| crystal | symmetry | theory | theoretical direct band gap [eV] |
|---|---|---|---|
| Cu3PS2Se2 | C2 | HSE06+D4 | 1.510 |